Within r²SCAN+rVV10, Cs5TcO4F2 (#38) is found to have a conduction-band density-of-states effective mass of 0.69 m_e, an electron effective density of states (Nc) at 300 K of 1.4e+19 per cm³, an energy separation to the next conduction band of the same spin of 0.33 eV, an effective mass of holes of 26 m_e, a hole DOS effective mass of 12 m_e and a 300 K effective density of valence-band states NV of 1e+21 per cm³. Within r²SCAN+rVV10, Sr2InSbSe5 (#36) is found to have a conduction-band density-of-states effective mass of 0.27 m_e, an electron effective density of states (Nc) at 300 K of 3.6e+18 per cm³, an energy separation to the next conduction band of 0.15 eV, an effective mass of holes of 0.52 m_e, a hole DOS effective mass of 0.91 m_e and a 300 K effective density of valence-band states NV of 2.2e+19 per cm³. Within r²SCAN+rVV10, CsAgYCl5 (#15) is found to have a conduction-band density-of-states effective mass of 0.68 m_e, an electron effective density of states (Nc) at 300 K of 1.4e+19 per cm³, an energy separation to the next conduction band of 0.52 eV, an effective mass of holes of 2.6 m_e, a hole DOS effective mass of 2.3 m_e and a 300 K effective density of valence-band states NV of 8.6e+19 per cm³. Within r²SCAN+rVV10, NaBiSeS (#160) is found to have a conduction-band density-of-states effective mass of 0.35 m_e, an electron effective density of states (Nc) at 300 K of 5.3e+18 per cm³, an energy separation to the next conduction band of 1.24 eV, an effective mass of holes of 1.1 m_e, a hole DOS effective mass of 7.0 m_e and a 300 K effective density of valence-band states NV of 4.7e+20 per cm³. Within r²SCAN+rVV10, CsLaHgS3 (Cmcm) is found to have a conduction-band density-of-states effective mass of 0.38 m_e, an electron effective density of states (Nc) at 300 K of 5.9e+18 per cm³, an energy separation to the next conduction band of 0.66 eV, an effective mass of holes of 2.3 m_e, a hole DOS effective mass of 3.4 m_e and a 300 K effective density of valence-band states NV of 1.5e+20 per cm³. Ca2Ti6O11N2 (#8) was studied in r2SCAN meta-GGA, where its conduction-band density-of-states effective mass equals 3.6 m_e, its electron effective density of states (Nc) at 300 K equals 1.7e+20 per cm³, its energy separation to the next conduction band equals 0.17 eV, its effective mass of holes equals 15 m_e, its hole DOS effective mass equals 10 m_e and its 300 K effective density of valence-band states NV equals 8.5e+20 per cm³. Na2InAlF6 (R3) was studied in r2SCAN meta-GGA, where its conduction-band density-of-states effective mass equals 0.91 m_e, its electron effective density of states (Nc) at 300 K equals 2.2e+19 per cm³, its energy separation to the next conduction band equals 2.15 eV, its effective mass of holes equals 5.8 m_e, its hole DOS effective mass equals 18 m_e and its 300 K effective density of valence-band states NV equals 2e+21 per cm³. CsSnBrCl2 (#140) was studied in r²SCAN+rVV10, where its conduction-band density-of-states effective mass equals 0.43 m_e, its electron effective density of states (Nc) at 300 K equals 7.2e+18 per cm³, its energy separation to the next conduction band equals 0.47 eV, its effective mass of holes equals 0.13 m_e, its hole DOS effective mass equals 0.13 m_e and its 300 K effective density of valence-band states NV equals 1.2e+18 per cm³. Nd4Ge3S12 (R3c) was studied in r2SCAN meta-GGA, where its conduction-band density-of-states effective mass equals 7.1 m_e, its electron effective density of states (Nc) at 300 K equals 4.7e+20 per cm³, its energy separation to the next conduction band equals 0.00 eV, its effective mass of holes equals 1.9 m_e, its hole DOS effective mass equals 3.4 m_e and its 300 K effective density of valence-band states NV equals 1.6e+20 per cm³. C15H10BrNO2 (#9) was studied in r²SCAN+rVV10, where its conduction-band density-of-states effective mass equals 8.7 m_e, its electron effective density of states (Nc) at 300 K equals 6.5e+20 per cm³, its energy separation to the next conduction band equals 0.00 eV, its effective mass of holes equals 11 m_e, its hole DOS effective mass equals 7.9 m_e and its 300 K effective density of valence-band states NV equals 5.5e+20 per cm³. ordered AgIn0.5Ga0.5O2 (#164) was studied in r2SCAN meta-GGA, where its conduction-band density-of-states effective mass equals 0.33 m_e, its electron effective density of states (Nc) at 300 K equals 4.8e+18 per cm³, its energy separation to the next conduction band equals 1.53 eV, its effective mass of holes equals 1.9 m_e, its hole DOS effective mass equals 9.9 m_e and its 300 K effective density of valence-band states NV equals 7.8e+20 per cm³. Within r2SCAN meta-GGA, HfSnGe2O7 (#5) is found to have a conduction-band density-of-states effective mass of 2.2 m_e, an electron effective density of states (Nc) at 300 K of 8.4e+19 per cm³, an energy separation to the next conduction band of 0.79 eV, an effective mass of holes of 2.5 m_e, a hole DOS effective mass of 5.2 m_e and a 300 K effective density of valence-band states NV of 3e+20 per cm³.